Q: What does PET-OMAD-S (machine-learned potential) give for Bi4AuIn3 in I-42m?
A: The K0 is 39 GPa.